Simulation summary

## amorphous phase of In-Ga-Zn-O with 2:3:1 cation stoichiometry, O atom (bonded to 2 In and 1 Ga; 3.26 Å from the defect) at an O vacancy with one H 5.5 Å away (charge +1; as H on metal; the missing O was bonded to 1 In and 2 Ga; the metals nearest to the vacant site are Ga at 1.8 Å, Ga at 2.1 Å, In at 2.3 Å, Ga at 2.8 Å and Ga at 3.3 Å)
HSE06 on r2SCAN geometries results
remark: such values missed their lab check; a learned potential made the glass
quadrupole coupling C_Q of ¹⁷O: 5.81 MHz

## amorphous gallium-zinc oxide (5:1 Ga:Zn), O atom (bonded to 4 Ga; 3.08 Å from the defect) at an O vacancy holding one H (charge -1; as H on metal; the missing O was bonded to 3 Ga; nearest metals Ga at 1.6 Å, Ga at 1.7 Å, Ga at 2.1 Å, Ga at 3.2 Å and Ga at 3.6 Å)
r2SCAN results
remark: such values missed their lab check; a learned potential made the glass; metals trap two of the electrons; the sign means little, as η is near 1
quadrupole coupling C_Q of ¹⁷O: -2.12 MHz
field-gradient asymmetry η: 0.95

## amorphous In-Ga-Zn oxide (In:Ga:Zn = 1:2:1), O atom (bonded to 1 Ga and 2 Zn; 3.24 Å from the defect) at an O vacancy (charge 0; the missing O was bonded to 1 In and 2 Ga; nearest metals Ga at 1.6 Å, Ga at 1.6 Å, In at 2.9 Å, Ga at 3.1 Å and Zn at 3.1 Å)
HSE06 on r2SCAN geometries results
remark: such values missed their lab check; a learned potential made the glass
quadrupole coupling C_Q of ¹⁷O: 4.44 MHz

## am-InGaZnO4, O atom (bonded to 3 In and 1 Zn; 3.64 Å from the defect) at an O vacancy (charge +2; the missing O was bonded to 2 Ga and 1 Zn; nearest metals Zn at 2.1 Å, Ga at 2.4 Å, Zn at 2.9 Å, Ga at 2.9 Å and In at 3.1 Å)
r2SCAN results
remark: such values missed their lab check; a learned potential made the glass
quadrupole coupling C_Q of ¹⁷O: -3.16 MHz
field-gradient asymmetry η: 0.32

## amorphous In-Ga-Zn oxide (In:Ga:Zn = 1:3:6), O atom (bonded to 2 Ga and 1 Zn at 1.84 to 1.95 Å) (the higher in coupling of 2 such), defect-free, quenched sample 8
HSE06 on r2SCAN geometries results
remark: such values missed their lab check; a learned potential made the glass
quadrupole coupling C_Q of ¹⁷O: 4.90 MHz

## amorphous phase of In-Ga-Zn-O with 2:1:3 cation stoichiometry, O atom (bonded to 3 Zn; to 1 In and 3 Zn without the defect; 2.66 Å from the defect) at an O vacancy holding two H (charge 0; as two H on metals; the missing O was bonded to 3 In and 1 Zn; nearest metals In at 2.0 Å, Zn at 2.3 Å, In at 2.5 Å, In at 2.5 Å and Zn at 2.6 Å)
LAK on r2SCAN geometries results
remark: such values missed their lab check; a learned potential made the glass
quadrupole coupling C_Q of ¹⁷O: 3.77 MHz

## amorphous phase of In-Ga-Zn-O with 3:2:1 cation stoichiometry, O atom (bonded to 1 In, 1 Ga and 1 Zn; 3.19 Å from the defect) at an O vacancy (charge +2; the missing O was bonded to 1 In, 1 Ga and 2 Zn; nearest metals In at 2.2 Å, Zn at 2.3 Å, Ga at 2.5 Å, Zn at 2.6 Å and In at 3.6 Å)
LAK on r2SCAN geometries results
remark: such values missed their lab check; a learned potential made the glass; includes a lasting rearrangement of the glass; the sign means little, as η is near 1
quadrupole coupling C_Q of ¹⁷O: 4.55 MHz

## amorphous indium-zinc oxide (2:1 In:Zn), O atom (of a hydroxyl; neighbours Zn at 1.96 Å (which has 4 O), In at 2.30 Å (6 O), In at 2.30 Å (5 O); H at 0.975 Å; 0.98 Å from the defect) at interstitial H (charge +1; as a hydroxyl; nearest metals In at 2.6 Å, Zn at 2.6 Å, In at 2.7 Å, In at 2.7 Å and In at 3.0 Å)
r2SCAN results
remark: such values missed their lab check; a learned potential made the glass; includes a lasting rearrangement of the glass
quadrupole coupling C_Q of ¹⁷O: -5.69 MHz
field-gradient asymmetry η: 0.23

## amorphous In-Ga oxide (In:Ga = 1:1), O atom (bonded to 3 In and 1 Ga; 3.46 Å from the defect) at interstitial H (charge +1; as a hydroxyl; nearest metals Ga at 2.4 Å, Ga at 2.5 Å, In at 2.6 Å, In at 2.6 Å and In at 2.7 Å)
HSE06 on r2SCAN geometries results
remark: such values missed their lab check; a learned potential made the glass
quadrupole coupling C_Q of ¹⁷O: 3.26 MHz

## amorphous indium-gallium oxide (1:5 In:Ga), O atom (bonded to 3 Ga at 1.86 to 2.09 Å), non-defective cell, melt-quench realization 4
HSE06 on r2SCAN geometries results
remark: such values missed their lab check; a learned potential made the glass
quadrupole coupling C_Q of ¹⁷O: 7.17 MHz

## amorphous In-Ga oxide (In:Ga = 1:2), O atom (bonded to 1 In and 2 Ga at 1.83 to 2.16 Å), defect-free, quenched sample 4
HSE06 on r2SCAN geometries results
remark: such values missed their lab check; a learned potential made the glass
quadrupole coupling C_Q of ¹⁷O: 5.15 MHz

## am-Ga2O3, O atom (bonded to 2 Ga at 1.84 to 1.90 Å), non-defective cell, melt-quench realization 5
HSE06 on r2SCAN geometries results
remark: such values missed their lab check; a learned potential made the glass; the sign means little, as η is near 1
quadrupole coupling C_Q of ¹⁷O: 5.38 MHz

## amorphous phase of In-Ga-Zn-O with 2:1:2 cation stoichiometry, O atom (bonded to 3 In and 1 Zn; 1.68 Å from the defect) at interstitial H (charge -1; as a hydroxyl; nearest metals In at 2.6 Å, Zn at 2.6 Å, Zn at 2.6 Å, In at 2.7 Å and In at 2.8 Å)
HSE06 on r2SCAN geometries results
remark: such values missed their lab check; a learned potential made the glass; it may ionize in a larger cell; metals trap two of the electrons, and in HSE06 such forms are almost never as stable as charge +1; the sign means little, as η is near 1
quadrupole coupling C_Q of ¹⁷O: -2.72 MHz

## amorphous gallium-zinc oxide (1:5 Ga:Zn), O atom (bonded to 4 Zn at 1.89 to 2.04 Å), non-defective cell, melt-quench realization 4
HSE06 on r2SCAN geometries results
remark: such values missed their lab check; a learned potential made the glass
quadrupole coupling C_Q of ¹⁷O: 2.06 MHz

## amorphous gallium-zinc oxide (2:1 Ga:Zn), O atom (bonded to 3 Ga; 3.97 Å from the defect) at an O vacancy (charge 0; the missing O was bonded to 2 Ga and 2 Zn; nearest metals Zn at 1.6 Å, Zn at 1.6 Å, Ga at 1.9 Å, Ga at 2.5 Å and Ga at 3.5 Å)
HSE06 on r2SCAN geometries results
remark: such values missed their lab check; a learned potential made the glass
quadrupole coupling C_Q of ¹⁷O: 5.44 MHz

## amorphous In-Ga-Zn oxide (In:Ga:Zn = 1:4:1), O atom (bonded to 1 In and 2 Ga at 1.85 to 2.14 Å), defect-free, quenched sample 7
r2SCAN results
remark: such values missed their lab check; a learned potential made the glass
quadrupole coupling C_Q of ¹⁷O: 5.28 MHz
field-gradient asymmetry η: 0.22